| compound | symmetry | system | theory | result | observed |
|---|---|---|---|---|---|
| orthorhombic USSe | No. 62 | - | rVV10 | net moment 0.67 μB per atom | saturation moment per atom = 0.333 μB (PbCl2 type) |
| orthorhombic Pt10InPb | No. 47 | - | PBEsol | volume 15.9 Å³ per atom | - |
| monoclinic TaNbO5 | No. 6 | - | PET-OMat-S (machine-learned potential) | volume 14.3 Å³ per atom | - |
| trigonal FrCu3S2 | No. 164 | - | r2SCAN | energy of formation -0.61 eV per atom | - |
| orthorhombic Ba2AgAuIn | No. 47 | - | LDA | density of states within about 0.4 eV of the Fermi level 0.615 states/eV per atom | - |
| C2H6Se6 | P21/c | - | HSE06+D3 | theoretical smallest direct gap 1.403 eV; hole mass (harmonic mean over directions) 3.571 m_e | - |
| monoclinic Mg3LuAl2N3O3 | No. 12 | - | PBEsol | volume 9.8 Å³ per atom | - |
| rhombohedral Zn3Hg2STe4 | No. 160 | - | HISS | theoretical band gap 0.92 eV | - |
| tetragonal Mo7Pt | No. 123 | - | EAM (force field) | shear modulus (Hill average) 109.3 GPa; Young's modulus (Hill average) 286.4 GPa; elastic constant C11 397.1 GPa; elastic constant C12 188.6 GPa; elastic constant C13 172.5 GPa; elastic constant C33 404.3 GPa | - |
| Zn8S5Se2Te | P3m1 | - | Stillinger-Weber (force field) | volume 21.9 Å³ per atom | - |
| tetragonal HfTiNi2Cu2In2 | No. 115 | P-4m2 ordering, 100% unlike pairs | PBEsol | volume 14.7 Å³ per atom | - |
| monoclinic TiSnS2Se2 | No. 8 | uniaxial strain ∥ [010]: -2.4%, transverse dimensions constant | HISS | theoretical band gap 0.00 eV | - |